[DFT-r2SCAN] Mg2SSe (space group R3m): lowest Γ-point phonon frequency excluding acoustic modes (imaginary reported as negative) = 45.94 cm⁻¹, average electronic part of the relative permittivity = 4.010, n∞ (orientational average) = 2.002, double refraction (ne − no) = 0.009
[DFT-PBEsol] hexagonal Na3Bi (space group P63/mmc): lowest Γ-point phonon frequency excluding acoustic modes (imaginary reported as negative) = 33.05 cm⁻¹
[MACE-MPA-0 (machine-learned potential)] rock-salt HfC (space group Fm-3m), +1.5% (110) biaxial strain: lowest Γ-point phonon frequency excluding acoustic modes (imaginary reported as negative) = 342.4 cm⁻¹
[DFT-PBE] TiSi (space group Cmmm), -3.6% uniaxial strain along [001]: lowest Γ-point phonon frequency excluding acoustic modes (imaginary reported as negative) = 138.1 cm⁻¹
[DFT-PBE] TaRuCo2 (space group P4/mmm), +1.8% shear strain between [110] and [001]: lowest Γ-point phonon frequency excluding acoustic modes (imaginary reported as negative) = 134.4 cm⁻¹
[PET-MAD-S 1.6 (machine-learned potential)] HfZr3Si4 (space group Pm): lowest Γ-point phonon frequency excluding acoustic modes (imaginary reported as negative) = 120.6 cm⁻¹
[GFN1-xTB (tight binding)] 3C-SiC (space group F-43m), +1.2% uniaxial strain along [001]: lowest Γ-point phonon frequency excluding acoustic modes (imaginary reported as negative) = 681.0 cm⁻¹
[DFT-PBE] CdCuAl2 (space group P-3m1): lowest Γ-point phonon frequency excluding acoustic modes (imaginary reported as negative) = 70.31 cm⁻¹
[DFT-PBE] CaSnZr2O6 (space group P4/mmm): lowest Γ-point phonon frequency excluding acoustic modes (imaginary reported as negative) = -169.1 cm⁻¹
[DFT-r2SCAN] In2Al3P4As (space group R3m), on the lattice of Ga2Al3P4As: lowest Γ-point phonon frequency excluding acoustic modes (imaginary reported as negative) = 39.14 cm⁻¹, average electronic part of the relative permittivity = 8.078, n∞ (orientational average) = 2.842, double refraction (ne − no) = 0.040
[DFT-PBEsol] Mn3AlC (space group Pm-3m): lowest Γ-point phonon frequency excluding acoustic modes (imaginary reported as negative) = 210.5 cm⁻¹
[DFT-PBEsol] Li7Mg (space group P-6m2): lowest Γ-point phonon frequency excluding acoustic modes (imaginary reported as negative) = 97.09 cm⁻¹